At the rVV10 level, the (100) face of tetragonal Zr2Si [I4/mmm] (9.7 Å thick) shows an E_vac − EF of 3.85 eV.
According to r²SCAN, the (001) face of orthorhombic Ni4Ru [Immm] (18.6 Å thick) has an average distance from each atom to its closest neighbor of 2.435 Å, a slab thickness d between the centres of the outermost atoms of 17.23 Å and a shortest interatomic distance of 2.391 Å.